Computed values

Sc3Ag2Zn (P-3m1)
functional: r2SCAN
remark: metallic, and in good metals electrons carry most of the heat
ratio of bulk modulus to shear modulus: 2.25
longitudinal elastic wave velocity (vl): 4.84 km s⁻¹
vt: 2.56 km s⁻¹
mean sound velocity vm: 2.86 km s⁻¹
Debye temperature TD: 316 K
minimum lattice thermal conductivity: 0.76 W/m·K

Ag5Cr2F12 (C2/m)
functional: r²SCAN+U
ratio of bulk modulus to shear modulus: 4.83
longitudinal elastic wave velocity (vl): 3.77 km s⁻¹
vt: 1.52 km s⁻¹
mean sound velocity vm: 1.72 km s⁻¹
Debye temperature TD: 211 K
minimum lattice thermal conductivity: 0.64 W/m·K

yttrium chromate(V) (YCrO4) (I4122)
functional: r²SCAN+U
ratio of bulk modulus to shear modulus: 2.75
longitudinal elastic wave velocity (vl): 6.89 km s⁻¹
vt: 3.41 km s⁻¹
mean sound velocity vm: 3.83 km s⁻¹
Debye temperature TD: 482 K
minimum lattice thermal conductivity: 1.4 W/m·K

Sr2CuO2F (R-3m)
functional: r2SCAN
ratio of bulk modulus to shear modulus: 3.57
longitudinal elastic wave velocity (vl): 4.33 km s⁻¹
vt: 1.96 km s⁻¹
mean sound velocity vm: 2.20 km s⁻¹
Debye temperature TD: 249 K
minimum lattice thermal conductivity: 0.66 W/m·K

perovskite gadolinium orthogallate
functional: r2SCAN
ratio of bulk modulus to shear modulus: 2.17
longitudinal elastic wave velocity (vl): 6.24 km s⁻¹
vt: 3.34 km s⁻¹
mean sound velocity vm: 3.73 km s⁻¹
Debye temperature TD: 495 K
minimum lattice thermal conductivity: 1.4 W/m·K

Sc3Mg13 (Amm2)
functional: r2SCAN
remark: metallic, and in good metals electrons carry most of the heat
ratio of bulk modulus to shear modulus: 2.21
longitudinal elastic wave velocity (vl): 5.85 km s⁻¹
vt: 3.11 km s⁻¹
mean sound velocity vm: 3.48 km s⁻¹
Debye temperature TD: 365 K
minimum lattice thermal conductivity: 0.83 W/m·K

ErFe4Ge2 (Pnnm)
functional: r2SCAN
remark: metallic, and in good metals electrons carry most of the heat
ratio of bulk modulus to shear modulus: 1.87
longitudinal elastic wave velocity (vl): 4.98 km s⁻¹
vt: 2.78 km s⁻¹
mean sound velocity vm: 3.10 km s⁻¹
Debye temperature TD: 375 K
minimum lattice thermal conductivity: 0.97 W/m·K

BaSi7P10 (P1)
functional: r2SCAN
ratio of bulk modulus to shear modulus: 1.44
longitudinal elastic wave velocity (vl): 6.31 km s⁻¹
vt: 3.79 km s⁻¹
mean sound velocity vm: 4.19 km s⁻¹
Debye temperature TD: 455 K
minimum lattice thermal conductivity: 1.0 W/m·K

Er2Mo2C3 (C2/m)
functional: r2SCAN
remark: metallic, and in good metals electrons carry most of the heat
ratio of bulk modulus to shear modulus: 1.54
longitudinal elastic wave velocity (vl): 5.89 km s⁻¹
vt: 3.47 km s⁻¹
mean sound velocity vm: 3.85 km s⁻¹
Debye temperature TD: 471 K
minimum lattice thermal conductivity: 1.2 W/m·K

La3Zn4Sn2 (C2/m)
functional: r2SCAN
remark: metallic, and in good metals electrons carry most of the heat
ratio of bulk modulus to shear modulus: 1.65
longitudinal elastic wave velocity (vl): 4.11 km s⁻¹
vt: 2.38 km s⁻¹
mean sound velocity vm: 2.64 km s⁻¹
Debye temperature TD: 268 K
minimum lattice thermal conductivity: 0.57 W/m·K

SrAgAu2Zn (I-4m2)
functional: r2SCAN
remark: metallic, and in good metals electrons carry most of the heat
ratio of bulk modulus to shear modulus: 6.10
longitudinal elastic wave velocity (vl): 2.96 km s⁻¹
vt: 1.08 km s⁻¹
mean sound velocity vm: 1.23 km s⁻¹
Debye temperature TD: 130 K
minimum lattice thermal conductivity: 0.36 W/m·K

Sr4InSn3 (Pmm2)
functional: r2SCAN
remark: metallic, and in good metals electrons carry most of the heat
ratio of bulk modulus to shear modulus: 1.44
longitudinal elastic wave velocity (vl): 3.73 km s⁻¹
vt: 2.24 km s⁻¹
mean sound velocity vm: 2.47 km s⁻¹
Debye temperature TD: 225 K
minimum lattice thermal conductivity: 0.42 W/m·K

Ca4AgAu3 (Pmm2)
functional: r2SCAN
remark: metallic, and in good metals electrons carry most of the heat
ratio of bulk modulus to shear modulus: 2.59
longitudinal elastic wave velocity (vl): 3.26 km s⁻¹
vt: 1.65 km s⁻¹
mean sound velocity vm: 1.85 km s⁻¹
Debye temperature TD: 187 K
minimum lattice thermal conductivity: 0.42 W/m·K

Y2BiFeO7 (Imma)
functional: r²SCAN+U
ratio of bulk modulus to shear modulus: 1.92
longitudinal elastic wave velocity (vl): 6.66 km s⁻¹
vt: 3.69 km s⁻¹
mean sound velocity vm: 4.11 km s⁻¹
Debye temperature TD: 523 K
minimum lattice thermal conductivity: 1.4 W/m·K

Ba6PdPtIn (P312)
functional: r2SCAN
remark: metallic, and in good metals electrons carry most of the heat
ratio of bulk modulus to shear modulus: 2.40
longitudinal elastic wave velocity (vl): 2.43 km s⁻¹
vt: 1.26 km s⁻¹
mean sound velocity vm: 1.41 km s⁻¹
Debye temperature TD: 115 K
minimum lattice thermal conductivity: 0.21 W/m·K

Zr5TaRu6 (Immm)
functional: r2SCAN
remark: metallic, and in good metals electrons carry most of the heat
ratio of bulk modulus to shear modulus: 2.35
longitudinal elastic wave velocity (vl): 5.61 km s⁻¹
vt: 2.92 km s⁻¹
mean sound velocity vm: 3.27 km s⁻¹
Debye temperature TD: 379 K
minimum lattice thermal conductivity: 0.96 W/m·K